compound & symmetry & case & theory & remark & result \\
\hline
2H-WS2 & P63/mmc & P on W's site & DD-RSH-CAM & - & nearest-neighbour P–S distance, charge state 0 2.25 Å; displacement of P from the lattice site in charge state 0 0.58 Å; nearest-neighbour P–S distance, charge state -1 2.25 Å; displacement of P from the lattice site in charge state -1 0.57 Å \\
decomposition of the BCl adsorbate to B and Cl adatoms on nickel (111) & - & - & harmonic transition-state theory on RPBE//rev-vdW-DF2 & - & base-10 logarithm of the forward reaction rate constant in s⁻¹ at 200 °C -3.8; base-10 logarithm of the forward reaction rate constant in s⁻¹ at 300 °C -1.0; base-10 logarithm of the forward reaction rate constant in s⁻¹ at 400 °C 1.0; log10 kb (s⁻¹ per site, unit coverages) at 300 °C 6.9 \\
Pd2Sb & Cmc21 & r2SCAN structure, axes a < c < b & r2SCAN + Boltzmann transport with a constant mean free path & this method missed its lab check; the bands' parts of the mean Hall coefficient nearly cancel, so unequal scattering could change even its sign & 295 K Hall concentration (unsigned, from the mean Hall coefficient) 4.49 ×10²² cm⁻³; μ_Hall/ℓ (T = 295 K, MFP ℓ in nm) 0.500 cm2/V·s \\
one additional H atom incorporated in an amorphous Ta50N32O18 matrix & - & mean over cells, at the highest saddle of the easiest endless path & r²SCAN & a learned potential made the glass & distance from H to the nearest host atom 1.81 Å; coordination number of H 3.3 \\
a 4-layer stack of H-MoTe2 in AbA BcB CbC BaB stacking & - & sites lettered from the bottom, anions in capitals & r2SCAN+rVV10 & not checked against measurements & binding energy per interface between layers 21.96 meV Å⁻²; potential step (top vacuum minus bottom vacuum) -104.2 mV; out-of-plane dipole moment per unit area P_2D (positive upward) -0.923 pC/m \\
Mo(321) with adsorbed cyclo-CH(O)CHCHCHCH & - & - & r2SCAN+rVV10//rev-vdW-DF2 & the same calculation in rev-vdW-DF2 missed its lab check & formation energy relative to H2O(g), CH4(g) and H2(g) 3.61 eV \\
low-density amorphous structure of InGaZnO4 at 5.24 grams per cubic centimetre & - & In atom (neighbours O at 2.02, 2.04, 2.12 and 2.13 Å; nearest metal Ga at 3.17 Å; 2.48 Å from the defect) at an O vacancy (charge +2; the missing O was bonded to 1 In, 2 Ga and 1 Zn; nearest metals Ga at 1.9 Å, Ga at 2.0 Å, Zn at 2.1 Å, In at 2.5 Å and Zn at 3.7 Å) & r²SCAN & not checked against measurements; a learned potential made the glass; includes a lasting rearrangement of the glass; without the cell's charged background, about 0.2 eV higher per unit of positive charge; with the core hole its sign may differ & initial-state In 1s core-level shift (CLS) from the mean In binding energy in the defect-free film 0.61 eV; initial-state chemical shift of the In 1s XPS binding energy from the same atom's defect-free value 0.64 eV \\
α-cristobalite SiO2(101) with 4.9 single silanols per nm² & - & etch step (*NH)2(*O)SiF + HF(g) → (*NH)(*O)SiF2···*NH2 (HF adding across the Si-N back bond; NH in place of two of the site's O neighbours), 1.63 nm² cell & transition-state theory on RPBE//r2SCAN+rVV10 & r2SCAN+rVV10 missed its lab check on barriers; a lower path may exist & log10 of the rate per vacant site in s⁻¹ for barrier crossing from the gas phase, 1 Torr and 25 °C -8.2; log10 of the rate per vacant site in s⁻¹ for barrier crossing from the gas phase, 1 Torr and 250 °C -3.7; log10 of the rate per vacant site in s⁻¹ for barrier crossing from the gas phase, 1 Torr and 600 °C -1.3; common logarithm of the elementary-step rate constant in s⁻¹ at 25 °C, referenced to the adsorbed state -0.9; common logarithm of the elementary-step rate constant in s⁻¹ at 250 °C, referenced to the adsorbed state 5.0 \\
pristine TiN(100) & - & Pt atom (bonded to 4 C, and to Ti of the surface) of intact adsorbed Pt(MeCp)Me3, coverage 0.86 per nm² & RPBE ΔSCF on r2SCAN+rVV10 geometries & its lab check passed, but had no case like this; partly dissociated, with a bond stretched by over 18%; its calibration, in a metal, may not carry over; less sure for a transition metal in a compound & binding energy of the Pt 4f7/2 photoemission line (zero at the Fermi level, calibrated using one measured line) 72.56 eV \\
Ta_Al in RhAl(110) (Al/Rh-terminated, site depth 4.3 Å) & - & - & r2SCAN+rVV10 on rescaled rev-vdW-DF2 geometries & the same calculation in rev-vdW-DF2 missed its lab check on pure metals & substitution energy of Ta for Al relative to bulk Ta and bulk Al 1.65 eV \\
interstitial hydrogen near the SiO2/Si(110) heterointerface & - & 0.0 Å into the Si from interface 2, bonded to 1 O at charge +1, bonded to 1 Si at charge -1 & HISS & one site in one model; its depth differs with its charge; the same calculation in HSE06 missed its lab check & effective Hubbard correlation energy U of the defect at charge 0 -0.52 eV \\
CoSi2 & Fm-3m & Mo on Si's site & optB86b-vdW on r2SCAN geometries & not checked against measurements & defect formation energy of dissolved Mo, chemical potentials fixed by bulk Mo and bulk Si 0.68 eV \\